{"formula": "Mg2ZrPd9", "sg": "P4/mmm", "xc": "r2SCAN", "reflectance (450 nm) [%]": 63, "reflectance (550 nm) [%]": 66, "reflectance (633 nm) [%]": 57, "reflectance (650 nm) [%]": 55}
{"formula": "Sc3Os2Al", "sg": "P4/mmm", "xc": "r2SCAN", "interband ε2 (0.5 eV)": 55, "interband ε2 (0.75 eV)": 37, "interband ε2 (1 eV)": 17, "interband ε2 (1.25 eV)": 7.9, "interband ε2 (1.5 eV)": 6.5, "interband ε2 (2 eV)": 17}
{"formula": "PtAu3Ga2", "sg": "Cmc2_1", "xc": "r2SCAN", "colour CIELAB (L*)": 84, "colour CIELAB (a*)": -1, "colour CIELAB (b*)": 2, "colour CIELAB (C*)": 3}
{"formula": "Ta2Te3", "sg": "C2/m", "xc": "r2SCAN+rVV10", "wavelength (dip in reflectance) [nm]": 430, "reflectance (dip in reflectance) [%]": 34}